{"compound": "Ta5Ga3", "space_group": "I4/mcm", "method": "r²SCAN", "density ρ [g/cc]": 13.95, "E_hull (compound itself excluded from the hull) [meV atom⁻¹]": 13, "cohesive energy per atom [eV atom⁻¹]": 6.32, "density of states at the Fermi level [per eV per atom]": 0.54}
{"compound": "wurtzite GaN", "space_group": "P63mc", "method": "a photovoltaic cell's simulation (drift-diffusion, with HSE06's gap and AMSET on r²SCAN's bands)", "power conversion efficiency under 405 nm laser illumination [%]": 0.00}
{"compound": "MnC4N4H20Te2", "space_group": "C2/c", "method": "r²SCAN+rVV10", "magnetic moment per atom [Bohr magnetons per atom]": 0.0}
{"compound": "FeB-type manganese monoboride (110)", "method": "r²SCAN", "work function Φ [eV]": 4.5}
{"compound": "Y2OsGa3 (10-10)", "space_group": "P63/mmc", "method": "r²SCAN", "surface energy σ [J/m^2]": 1.3}
{"compound": "Th2Zn17-type Sm2Fe15Al2", "method": "r²SCAN+DMFT at 600 K with a fixed double counting, paramagnetic", "remark": "4f levels left out; 4f moments left out", "computed paramagnetic-phase band gap from dynamical mean-field theory [eV]": 0.0, "maximum instantaneous local moment along a single axis (DMFT) [μ_B]": 2.20, "largest persistent on-site moment along one axis in the paramagnetic DMFT solution [μ_B]": 1.41}
{"compound": "C22H4O2F8", "space_group": "P-1", "method": "HSE06+D3", "heat of formation [eV atom⁻¹]": -0.5}
{"compound": "LiTlCl2", "space_group": "Cmcm", "method": "r²SCAN+rVV10", "heat of formation [eV atom⁻¹]": -1.6}
{"compound": "Te2Se", "space_group": "P63mc", "method": "vdW-DF-cx", "volume per atom [Å³ per atom]": 29}
{"compound": "RbGeICl2", "space_group": "Cm", "method": "r²SCAN+rVV10", "heat of formation [eV atom⁻¹]": -1.3}
{"compound": "ZnRuO4 (110)", "space_group": "P2/c", "method": "r²SCAN", "surface energy σ [J/m^2]": 0.7}
{"compound": "V2RuB2", "space_group": "P4/mbm", "method": "the RPA on formation and cohesion (on r²SCAN's orbitals)", "RPA energy of formation ΔEf [eV atom⁻¹]": -0.62}
{"compound": "NaTlBi2 (100)", "space_group": "P4/mmm", "method": "r²SCAN", "surface energy σ [J/m^2]": 0.3}
{"compound": "MgCdS2 (112)", "space_group": "P-4m2", "method": "r²SCAN+rVV10", "surface energy σ [J/m^2]": 0.7}
{"compound": "Ta3MnB3", "space_group": "Cmcm", "method": "r²SCAN", "shear elastic modulus [GPa]": 202, "Young's modulus E [GPa]": 487}
{"compound": "α-gallium germanium telluride", "method": "HSE", "Eg^HSE06 [eV]": 0.75}
{"compound": "SrB2S4", "space_group": "R-3", "method": "r²SCAN", "heat of formation [eV atom⁻¹]": -1.1}
{"compound": "BiMgO3", "space_group": "R3", "method": "r²SCAN", "volume per atom [Å³ per atom]": 13}
{"compound": "Na3BS3 (sodium orthothioborate)", "space_group": "C2/c", "method": "r²SCAN", "density ρ [g/cc]": 2.04, "E_hull (compound itself excluded from the hull) [meV atom⁻¹]": -64, "cohesive energy per atom [eV atom⁻¹]": 3.74}
{"compound": "Ni2Te3O8", "space_group": "C2/c", "method": "r²SCAN+U", "volume per atom [Å³ per atom]": 14}
{"compound": "orthorhombic lanthanum scandate (100)", "space_group": "Pnma", "method": "r²SCAN", "surface energy σ [J/m^2]": 1.2}
{"compound": "CaMg3O4", "space_group": "Cmmm", "method": "AFQMC on cohesion (against r²SCAN)", "AFQMC correction to the cohesive energy [eV atom⁻¹]": -0.08}
{"compound": "Ti2Ta2NbC5", "space_group": "C2/m", "method": "r²SCAN", "magnetic moment per atom [Bohr magnetons per atom]": 0.0}
{"compound": "BaP2", "space_group": "P21/c", "method": "r²SCAN", "shear elastic modulus [GPa]": 23, "Young's modulus E [GPa]": 57}
{"compound": "Ti2ZnGa", "space_group": "P4/mmm", "method": "r²SCAN", "heat of formation [eV atom⁻¹]": -0.4}
{"compound": "Al2SiSe", "space_group": "I-42d", "method": "AFQMC on cohesion (with the RPA's size correction)", "E_coh (AFQMC) [eV atom⁻¹]": 4.02, "relative correlation contribution to the cohesive energy [%]": 37}
{"compound": "Al2SnGeS6 (001)", "space_group": "Fdd2", "method": "r²SCAN+rVV10", "remark": "may be polar", "surface energy σ [J/m^2]": 0.5}
{"compound": "BaSrYBiO6", "space_group": "F-43m", "method": "r²SCAN", "heat of formation [eV atom⁻¹]": -2.6}
{"compound": "tetragonal cesium azide", "method": "r²SCAN", "volume per atom [Å³ per atom]": 22}
{"compound": "Nb6Co16Ge7", "space_group": "Fm-3m", "method": "r²SCAN", "heat of formation [eV atom⁻¹]": -0.2}
{"compound": "ZrTiSb", "space_group": "I4/mmm", "method": "r²SCAN", "magnetic moment per atom [Bohr magnetons per atom]": 0.0}
{"compound": "delafossite YCuO2", "space_group": "R-3m", "method": "r²SCAN+U", "bulk modulus B [GPa]": 126}